Computed values

| Compound | Space group | System | Theory | Remark | Result |
|---|---|---|---|---|---|
| otherwise Br-saturated Si(001)(2×1) | - | reaction SiH3CH3(g) → SiH2CH3* + H* (dissociative adsorption) at the two atoms of one dimer (bare Si and bare Si), in-plane supercell area 2.36 nm² | rev-vdW-DF2//r2SCAN+rVV10 | r2SCAN+rVV10 missed its lab check on barriers | activation barrier (from the adsorbed state) 0.32 eV; transition-state energy (relative to the separated reactants) -0.39 eV; reverse barrier 1.83 eV |
| Ta substituting for Mo in free-standing monolayer 2H-MoSe$_2$ | - | - | r2SCAN+rVV10 with spin–orbit coupling | such values missed their lab check | transition level above valence band (0/-1) 0.40 eV; transition level below conduction band (0/-1) 1.06 eV; transition level relative to the vacuum level (0/-1) -5.08 eV |
| Ta3N5 | Cmcm | Al on Ta's site, on the 8f site with 6 N neighbours at a mean 2.09 Å, with chemical potentials relative to the elements of -2.24 eV for Al and -1.68 eV for Ta | r2SCAN with HSE06 band edges | not checked against measurements | formation energy with Fermi level at valence band top (charge +2) 1.61 eV; formation energy with Fermi level at valence band top (charge +1) 2.80 eV; formation energy with Fermi level at valence band top (charge 0) 4.47 eV; formation energy with Fermi level at valence band top (charge -2) 5.51 eV; formation energy with Fermi level in mid gap 3.24 eV |
| Si-terminated NbSi$_2$(10$\bar{1}$2) with an adlayer of N(CH$_3$)$_2$ | - | slab cell with a surface area of 1.53 nm² | rev-vdW-DF2 | not checked against measurements; the surface itself rearranges | mean formation energy per adsorbate (4.6 per nm², against CH4(g), NH3(g) and H2(g)) 1.07 eV; mean formation energy per adsorbate (5.2 per nm², against CH4(g), NH3(g) and H2(g)) 1.24 eV; mean formation energy per adsorbate (5.9 per nm², against CH4(g), NH3(g) and H2(g)) 1.44 eV |